Pb3(AsO4)2 in P21/c, temperature: 900, bands: hse06, carriers: electrons, doping: 19 by r2SCAN's bands fitted to HSE06's (with spin-orbit coupling) => input bandgap (HSE06+SOC) 4.42 eV
VW3 in Pm-3n, #223, (111)-oriented surface by DFT (r2SCAN) => surface energy per unit area 3.60 J/m2
Ir2Pt3P10 in Pc, #7 by DFT (r2SCAN) => calculated band gap Eg 0.81 eV
MgZn5As4 in Fddd, #70, NSP calculation by r2SCAN+rVV10 => formation energy from the elements -0.29 eV atom⁻¹
BaAu2SiS4 in C2221, #20 by r2SCANh => calculated direct gap Eg^dir 2.55 eV, theoretical density 5.84 g/cm^3, decomposition energy ΔEd (compound minus competing phases) 23 meV per atom
Fe6CoSn in R-3m by DFT (r2SCAN) => calculated band gap Eg 0.00 eV
AuCu3-type YIn3 in Pm-3m, #221, (221)-oriented surface by DFT (r2SCAN) => work function 3.88 eV
almandine (Fe3Al2Si3O12), element: Fe by a learned potential, harmonic, on a structure that the potential relaxed and DFT didn't => lowest Γ-point optical phonon frequency from a machine-learned potential (negative if imaginary) 108 cm-1, MLIP highest zone-center phonon frequency without the non-analytical correction 1054 cm-1, MLIP-predicted frequency of the softest cell-doubling mode (negative for an unstable mode) 90 cm-1, frequency of the most unstable phonon mode with a machine-learned interatomic potential (negative, or 0 if all modes are stable) 0 cm-1, MLIP maximum phonon frequency 1054 cm-1, average phonon frequency from a machine-learning interatomic potential 471 cm-1
TaV3O10 in P4/n, #85, (112)-oriented surface by r2SCAN+rVV10 (remark: perhaps lowered by a distortion) => surface energy per unit area 0.83 J/m2
VNiB in Pnma by DFT (r2SCAN) => theoretical density 7.09 g/cm^3, decomposition energy ΔEd (compound minus competing phases) 37 meV per atom, atomization energy per atom 5.75 eV atom⁻¹, N(EF) 0.19 per eV per atom
TlRh5S8 in C2/m, #12 by DFT (r2SCAN) => compression modulus 78 GPa
ScAg7As in P4/nmm, #129 by DFT (r2SCAN) => theoretical density 9.04 g/cm^3, decomposition energy ΔEd (compound minus competing phases) 86 meV per atom, atomization energy per atom 3.27 eV atom⁻¹, N(EF) 0.28 per eV per atom
PmCu2BS4 in Ama2, #40 by Boltzmann equation in r2SCAN => ratio of coherence conductivity κc to total lattice thermal conductivity κL at 300 K (BTE with the r2SCAN functional) 32.10 %, max-to-min anisotropy ratio of the phonon thermal conductivity at 300 K from r²SCAN BTE calculations 1.10, minimum over directions of the lattice thermal conductivity κl at 300 K from r2SCAN Boltzmann transport 0.89 W/m-K, mode-averaged phonon linewidth normalized by frequency at 300 K with the r2SCAN meta-GGA 7.1 %, average κL (r2SCAN, 300 K) 0.93 W/m-K
Ca2Bi2Te5 in P-3m1, #164 by r2SCAN+rVV10 => atomic volume 33.9 A^3/atom
TaIrB2 in P-6m2 by DFT (PBEsol) => atomic volume 11.4 A^3/atom
K4MgP14 in P1, #1 by DFT (r2SCAN) => calculated band gap Eg 2.55 eV
LuHfHO3 in R3m, (01-15) surface by DFT (r2SCAN) => surface energy per unit area 1.19 J/m2
Fe8Os8Al28Si3 in P2, #3 by DFT (r2SCAN) => formation energy from the elements -0.38 eV atom⁻¹
LiNiAl2 in Fm-3m, #225 by DFT (r2SCAN) => electron-phonon resistivity at 300 K 4.9 micro-ohm cm
Ag4HgP12 in P21/c, temperature: 300 by hybrid DFT (HSE06) => lattice thermal conductivity along the most conductive direction at 300 K from the Boltzmann transport equation with HSE06 0.96 W/m-K, direction-averaged LTC in the isotopically pure limit at 300 K (phonon BTE at the HSE06 level) 0.88 W/m-K, 4-phonon scattering normalised by total scattering for heat-transporting modes at 300 K (phonon Boltzmann equation, HSE06 hybrid DFT) 17.0 %, HSE06 BTE mean free path Λ50 at 50% thermal conductivity accumulation at 300 K 30.3 nm, κL along a at 300 K (HSE06, BTE) 0.84 W/m-K, κph,b (300 K, HSE06 BTE) 0.86 W/m-K
molybdenum tetraboride (MoB4) in R-3m, #166, (10-14)-oriented surface by r2SCAN+rVV10 => surface energy per unit area 3.17 J/m2
Nb2TcSe in P4/nmm, #129 by DFT (r2SCAN) => formation energy from the elements -0.47 eV atom⁻¹
TlScSe2 in R-3m, (0001) surface by r2SCAN+rVV10 => surface energy per unit area 0.34 J/m2
C14 Laves phase ScTc2 by DFT (r2SCAN) => total magnetic moment per atom 0.00 μB/atom
Ba2BiHgO6 in Fm-3m, #225 by G₀W₀@r2SCAN => G0W0/r2SCAN relative band narrowing at EF -16 %, r2SCAN+G0W0 occupied QP bandwidth 7.19 eV, quasiparticle residue ZF at the Fermi surface in G₀W₀ starting from r2SCAN 0.63
Be3Si2O7 in R32, #155 by DFT (r2SCAN) => compression modulus 102 GPa
BaCa2MgCd5AsP5 in Cm, #8 by r2SCAN, over all directions => electron effective mass 0.15 m0
Ta2VRe2 in P4/mmm, #123 by DFT (PBEsol) => electrical resistivity due to phonon scattering at 300 K along the least resistive direction, with spin-orbit interaction 4.95 micro-ohm cm, anisotropy of the resistivity tensor (largest/smallest eigenvalue) with spin-orbit effects 1.98, electrical resistivity due to phonon scattering at 77 K in the Ziman approximation, with spin-orbit interaction 0.71 micro-ohm cm, phonon-limited TCR at 300 K with SOC 0.381 % per K, Drude relaxation time at 300 K with spin-orbit coupling 37.5 fs, plasma frequency (PBEsol+SOC) 4.69 eV
Co2AuO4H in R-3m, #166 by r2SCAN+U => total magnetic moment per atom 0.00 μB/atom
TiW2Os in F-43m by r2SCAN, from the optical spectrum => plasma frequency ωp of the free electrons 3.39 eV
In3AsS3 in Cm, #8 by G0W0 with spin-orbit coupling => calculated band gap Eg 1.50 eV
Sc8Hf3TaN12 in C2/m, #12, double counting: following, bands: r2scan, kelvin: 600, wavelength: 633 by r2SCAN+DMFT at 600 K with no U on the anions, paramagnetic => lowest plasmon energy (DMFT, best-conducting or mean polarization) 2.30 eV